Calculated properties

Q: What does LDA give for Cs2PtH4 (space group I4/mmm)?
A: The formation energy from the elements is -0.50 eV/atom.

Task: estimate the GGA-PBEsol result for Sr3PCl3 (space group Pm-3m).
Answer: formation energy from the elements -2.07 eV/atom